| Compound | Space group | Case | Method | Remark | Defect formation enthalpy ΔHf [eV] |
|---|---|---|---|---|---|
| Hg3BeS4 | Cm, no. 8 | neutral H in an interstitial position, 32-atom supercell, referenced to the pure elements | vdW-DF3-opt2 | doubtful: it includes the strain energy of another functional's geometry | 0.74 |
| ZnMgO2 | P-421m, no. 113 | neutral O-site vacancy (next to 3 Mg and 1 Zn), 32-atom supercell, referenced to the pure elements | LDA | doubtful: it includes the strain energy of another functional's geometry | 5.61 |
| Zn2Cu2PdTi2 | R-3m, no. 166 | neutral Zn-on-Pd antisite, 28-atom supercell, referenced to the pure elements | HSE06 | doubtful: it includes the strain energy of another functional's geometry | 0.90 |
| V4ZrHf | F-43m, no. 216 | neutral vanadium-site vacancy, 24-atom supercell, referenced to the pure elements | r2SCAN+SOC | - | 1.93 |
| Ni2CeSi2 | I4/mmm, no. 139 | neutral Ce-site vacancy, 25-atom supercell, referenced to the pure elements | r2SCAN | - | 4.89 |
| Sc2AsSe | P4/mmm | neutral As-on-Sc antisite (next to 4 As and 2 Se), 32-atom cell, from the pure elements | WC | doubtful: it includes the strain energy of another functional's geometry | 4.57 |
| Ni3Fr2S4 | Fmmm, no. 69 | neutral Fr-site vacancy, 36-atom supercell, referenced to the pure elements | r2SCAN | - | 2.55 |
| Al2Ga5P5As2 | Cm, no. 8 | neutral P-site vacancy (site 4 of 5), 28-atom supercell, referenced to the pure elements | MACE-MPA-0+D3(BJ) (machine-learned potential) | - | 3.07 |
| Ti2WZr2C5 | R3m, no. 160 | neutral C-site vacancy (next to 3 Ti and 3 Zr), 40-atom supercell, referenced to the pure elements | PBEsol | - | 1.11 |
| Cu4Y4K2Se9 | C2/m, no. 12 | neutral interstitial Cu, 38-atom supercell, referenced to the pure elements | PET-MAD-S 1.6 (machine-learned potential) | - | 0.93 |
| SiO2 | Cmc21 | neutral Ar interstitial, 24-atom cell, O-rich | r2SCAN | - | 0.14 |
| In6P4AsSb | C2, no. 5 | neutral P-site vacancy (site 2 of 4), 36-atom supercell, referenced to the pure elements | SCAN+rVV10 | doubtful: it includes the strain energy of another functional's geometry | 2.58 |
| Al3AgTi | R3m, no. 160 | neutral interstitial Al, 35-atom supercell, referenced to the pure elements | vdW-DF-cx | doubtful: it includes the strain energy of another functional's geometry | 2.67 |
| Cu5Ni2Co | Pm, no. 6 | neutral Cu-site vacancy (next to 10 Cu and 2 Ni), 32-atom supercell, referenced to the pure elements | r2SCAN | - | 1.29 |
| AgZn4 | I4/mmm | neutral Zn vacancy (next to 12 Zn), 25-atom cell, Ag-rich | SevenNet-l3i5 (machine-learned potential) | - | 0.19 |
| Zr3MgN | Pm-3m, no. 221 | neutral N-site vacancy, 35-atom supercell, referenced to the pure elements | BEEF-vdW | - | 4.09 |
| IrFe3Si4 | R3, no. 146 | neutral Si-site vacancy (next to 5 Fe, 2 Ir and 6 Si), 32-atom supercell, referenced to the pure elements | r2SCAN | doubtful: it includes the strain energy of another functional's geometry | 1.86 |
| Mg2KCsSb2 | P4mm, no. 99 | neutral Sb-site vacancy (site 2 of 2), 24-atom supercell, referenced to the pure elements | PBEsol | - | 3.06 |
| Ni4RhTa | F-43m, no. 216 | neutral Rh-on-Ni antisite, 24-atom supercell, referenced to the pure elements | r2SCAN | - | 0.44 |
| BiAu2Mg | P4/mmm, no. 123 | neutral Bi-site vacancy, 32-atom supercell, referenced to the pure elements | HSE06 | doubtful: it includes the strain energy of another functional's geometry | 0.50 |
| AlTa | P63/mmc, no. 194 | neutral interstitial Ta, Ta-rich case, periodic cell with 36 atoms | PET-OMAD-S (machine-learned potential) | - | 3.83 |
| Y3MgBa3Se8 | R-3m, no. 166 | neutral Ba-site vacancy, 30-atom supercell, referenced to the pure elements | HSE06 | doubtful: it includes the strain energy of another functional's geometry | 1.94 |
| TiSi2C3 | P3m1 | neutral Si-on-C antisite (next to 1 Si and 3 Ti), 54-atom cell, from the pure elements | PBEsol | - | 3.60 |
| PdK2F3Cl | Amm2, no. 38 | neutral Cl-site vacancy, 28-atom supercell, referenced to the pure elements | vdW-DF | doubtful: it includes the strain energy of another functional's geometry | 2.50 |
| TiHf5C2N4 | P-3m1, no. 164 | neutral N-site vacancy (site 2 of 2), 36-atom supercell, referenced to the pure elements | r2SCAN | doubtful | 3.51 |
| Ti4Pb2O9F2 | C2/m, no. 12 | neutral Ti-site vacancy (next to 1 F and 5 O), 34-atom supercell, referenced to the pure elements | r2SCAN | - | 15.06 |
| AgAuZr2 | P4mm, no. 99 | neutral C in an interstitial position, 32-atom supercell, referenced to the pure elements | PBEsol | - | 0.68 |
| Re2Mo2S7Se | Pm, no. 6 | neutral S-site vacancy (site 1 of 7), 24-atom supercell, referenced to the pure elements | rVV10 | - | 1.63 |
| Sn5Cu6Au | Pm, no. 6 | neutral Sn-on-Cu antisite (next to 1 Au, 2 Cu and 5 Sn), 24-atom supercell, referenced to the pure elements | r2SCAN+rVV10+SOC | doubtful: it includes the strain energy of another functional's geometry | 0.42 |
| Sr2NiCuP2 | P-6m2 | neutral P vacancy (next to 3 Cu), 24-atom cell, from the pure elements | PBEsol | - | 3.24 |
| MgLa2Ge2 | P4/mbm | neutral Mg vacancy, 30-atom cell, from the pure elements | PET-OMat-S (machine-learned potential) | - | 1.33 |
| La5CaS8 | I-4, no. 82 | neutral interstitial S, 28-atom supercell, referenced to the pure elements | r2SCAN | - | 0.38 |